Calculated properties

Formula & Symmetry & System & Theory & Length of the most stretched Mo–Mo bond at 10% tensile strain [Å] & Length of the most stretched Mo–Mo bond at 10.5% tensile strain [Å] & Length of the most stretched Mo–Mo bond at 11.2% tensile strain [Å] & Length of the most stretched Mo–Mo bond at 11.9% tensile strain [Å] & Length of the most stretched Mo–Mo bond at 12.5% tensile strain [Å] \\
\hline
Mo & Im-3m & ordered alloy with La on 1 of 16 Mo sites, neutral Mo15La cell of symmetry Pm-3m, in tension along [100], other stresses relaxed & r2SCAN meta-GGA & 3.668 & 3.704 & 3.752 & 3.791 & 3.838 \\